rhombohedral LaAlO3 (R-3c), Co_i migration, path: the lowest for long-range travel, charge 0
functional: DFT (r2SCAN)
remark: not checked against measurements
migration energy barrier: 1.46 eV

Zn-doped 3C-SiC (F-43m, 7.6×10²⁰ cm⁻³, 1.56% of Si sites substituted), periodic dopants in the neutral charge state, lattice vectors of the r2SCAN-relaxed undoped host, spin-orbit effects omitted
functional: TASK on r2SCAN geometries
remark: not checked against measurements
v/v_0 of the valence band, unfolded, at the energy one hole per dopant would reach: 0.82
Bloch character retained by the unfolded valence band at the energy to which one hole per dopant would empty it: 61 %
zinc share of the valence band at the level one hole per dopant would reach: 5.1 %
percentage of valence-band character on the replaced atom in the pristine host at the Fermi energy set by one hole per dopant: 0.4 %